Crystal  Space group  Case  Method  Remark  Result
VFe₄Pd  F4̄3m  same cell size and shape as NbFe₄Pd  r2SCAN  doubtful  ⟨dNN⟩ 2.539 Å; mean V-site bond distance (CN = 16) 2.858 Å
AgRu₇  P4/mmm  same cell size and shape as AgCu₇  r2SCAN  -  ⟨dNN⟩ 2.525 Å; mean Ru-site bond distance (CN = 12) 2.579 Å
CdHgZn2Se4  P-42m  on the lattice of CdHgZn2S4  HSE06  -  ⟨dNN⟩ 2.412 Å; mean Se-site bond distance (CN = 4) 2.454 Å
Sc₃ZrCu₂  P4/mmm  +2.4% biaxial strain in (001), no Poisson relaxation  r2SCAN  -  ⟨dNN⟩ 2.916 Å; distance from copper to the closest atom in its first coordination shell 2.842 Å; longest Cu–neighbour distance in the first coordination sphere 2.852 Å
GaAl₅N₆  P3m1  -3% strain along the [0001] axis, no transverse cell relaxation  r2SCAN  -  ⟨dNN⟩ 1.863 Å; distance from nitrogen to the closest atom in its first coordination shell 1.848 Å; longest N–neighbour distance in the first coordination sphere 1.926 Å
VAu₄  I4/mmm  +3% biaxial strain in (001), no Poisson relaxation  r2SCAN  -  ⟨dNN⟩ 2.840 Å; distance from gold to the closest atom in its first coordination shell 2.774 Å; longest Au–neighbour distance in the first coordination sphere 3.023 Å
Zn₃Si  Cmmm  same cell size and shape as Cu₃Si  r2SCAN  -  ⟨dNN⟩ 2.517 Å; mean Zn-site bond distance (CN = 12) 2.553 Å
PbBrI  P2₁/m  +2% biaxial strain in (100), no Poisson relaxation  r2SCAN+rVV10  -  ⟨dNN⟩ 3.123 Å; distance from lead to the closest atom in its first coordination shell 3.063 Å; longest Pb–neighbour distance in the first coordination sphere 3.249 Å